DFT results

With HSE06, we obtain for Ag₄B₄TeSSe₆ (P1) an enthalpy of formation of -0.1 eV/atom.
Calculations on BeSiN₂ (Pca2₁) with PET-MAD-S 1.6 (machine-learned potential) yield an enthalpy of formation of -1.3 eV/atom.
With PBEsol, we obtain for Mg4PtCu3 (P4/mmm) an enthalpy of formation of -0.3 eV/atom.
With PBEsol, we obtain for Mn₂Fe₃ (I4/mmm) an enthalpy of formation of 0.1 eV/atom.
With PBEsol, we obtain for Na2CaBr4 (I4/mmm) an enthalpy of formation of -1.7 eV/atom.
With rev-vdW-DF2, we obtain for In₂CaO₄ (I4/mmm) an enthalpy of formation of -2.0 eV/atom.
Calculations on RbK2Ag3C6 (C2/m) with r²SCAN yield an enthalpy of formation of 0.3 eV/atom.
With r²SCAN, we obtain for Hf₄O₄TeS₃ (I4mm) (remark: doubtful: it includes the strain energy of another functional's geometry) an enthalpy of formation of -2.7 eV/atom.
With r2SCAN+rVV10, we obtain for Ni₂SnSeS₂ (C2/m) an enthalpy of formation of -0.4 eV/atom.
Calculations on W₃TaSe₅Te₃ (P3m1) with LDA yield an enthalpy of formation of -0.3 eV/atom.
With PBEsol, we obtain for ZnIr₃V₂ (P4/mmm) an enthalpy of formation of -0.4 eV/atom.
Calculations on MnCuSrGe₂ (I-4m2) with SCAN (remark: doubtful: it includes the strain energy of another functional's geometry) yield an enthalpy of formation of -0.5 eV/atom.
With rev-vdW-DF2, we obtain for ScSiS₃ (R-3) an enthalpy of formation of -1.4 eV/atom.
With HSE06, we obtain for Ba2PtCuSb2 (P-6m2) (remark: doubtful: it includes the strain energy of another functional's geometry) an enthalpy of formation of -1.0 eV/atom.
Calculations on MnRuP (P-62m) with optB88-vdW (remark: not the ground state; doubtful: it includes the strain energy of another functional's geometry) yield an enthalpy of formation of -0.4 eV/atom.
Calculations on Sn₂ZnMgAs₄ (Ama2) with WC (remark: doubtful: it includes the strain energy of another functional's geometry) yield an enthalpy of formation of -0.2 eV/atom.
Calculations on Al₃Mo₄W (I4/mcm) with PBEsol yield an enthalpy of formation of -0.1 eV/atom.
Calculations on SnAu₄La (F-43m) with RPA@r2SCAN yield an enthalpy of formation of -0.4 eV/atom.
With PBEsol, we obtain for AlCo₄Ti₅ (P4/mmm) an enthalpy of formation of -0.4 eV/atom.
Calculations on La2Pt8NiPd (P63/mmc) with PBEsol yield an enthalpy of formation of -0.7 eV/atom.
With PBEsol, we obtain for CuAg₂AsSe₄ (Ama2) an enthalpy of formation of 0.0 eV/atom.
With r²SCAN, we obtain for SnCdPb₂Te₄ (Cmmm) an enthalpy of formation of -0.4 eV/atom.
With RPA@r2SCAN, we obtain for RuCo2Si4 (R-3m) an enthalpy of formation of -0.2 eV/atom.
With PET-OMat-S (machine-learned potential), we obtain for KGaBiH (P3m1) an enthalpy of formation of -0.2 eV/atom.